Simulation summary

K2TmPuO6 (Fm-3m) | r2SCAN | average volume per atom: 14.9 A^3/atom
Co5MnSe8 (F-43m) | r2SCAN | average volume per atom: 18.3 A^3/atom
NaTlPdF6 (P42nm) | r2SCAN | calculated E_g: 1.85 eV
Cr3NiSb4 (P-3m1) | r2SCAN | magnetisation μ_0M: 0.32 T | spin polarization at the Fermi level: 51 %
Ba6ZnGa2 (Immm) | r2SCAN | net magnetic moment μ: 0.02 μB/atom
ZrTa(PO4)3 (R3c) | r2SCAN | calculated smallest direct gap including spin–orbit coupling (SOC): 4.25 eV
Ag3TcCl8 (C222) | r²SCAN+rVV10 | average Bader volume of Ag: 18.3 Å^3 | average Bader volume of Tc: 12.3 Å^3 | average Bader volume of Cl: 27.5 Å^3
Nb4SiB (P4/mcc) | r2SCAN | ε′(633 nm): 1.9 | ε_2 at 633 nm: 29
CsSrPS4 (P21/m) | r²SCAN+rVV10 | abs(C_Q) for Sr: 28.9 MHz | Sr NQR frequency ν_NQR (highest line): 4.67 MHz | phosphorus electric field gradient (V_zz): 0.92 ×10²¹ V/m² | EFG asymmetry parameter η at the P site: 0.57
La3ZnN (R-3c) | r²SCAN+rVV10 | interband ε_2 at 3 eV: 6.9 | interband ε_2 at 5 eV: 5.6
K2TlTeS (P21/m) | r²SCAN+rVV10 | normalized first moment of the occupied Te 5s projected density of states about E_F: -11.04 eV | number of 5p electrons per tellurium atom in filled states: 4.5 | normalized first moment of the occupied Te 5p projected density of states about E_F: -2.30 eV | number of 3p electrons per sulfur atom in filled states: 5.1 | normalized first moment of the occupied S 3p projected density of states about E_F: -2.02 eV
Ba2Ag4Ga3Sn (P-4m2) | r2SCAN | barium electric field gradient (V_zz): 0.80 ×10²¹ V/m² | EFG asymmetry parameter η at the Ba site: 0.61 | abs(C_Q) for Ba: 4.56 MHz | Ba NQR frequency ν_NQR (highest line): 2.42 MHz | tin electric field gradient (V_zz): -15.7 ×10²¹ V/m² | EFG asymmetry parameter η at the Sn site: 0.00
Al2VBr8 (C2/m) | r²SCAN+U+rVV10 | average volume per atom: 30.2 A^3/atom
C12H13NO3 (P21) | r²SCAN+rVV10 | number of 2p electrons per nitrogen atom in filled states: 3.2 | N 2p-band center vs. VBM (occupied states): -4.52 eV
MgZr2Ru5Si2 (P4/mbm) | r2SCAN | optical reflectivity R at 450 nm: 51 % | optical reflectivity R at 550 nm: 52 % | optical reflectivity R at 633 nm: 51 % | optical reflectivity R at 650 nm: 51 %
Ti2IBr3 (Pmn21) | r²SCAN+U+rVV10 | electron band mass: 5.50 m_e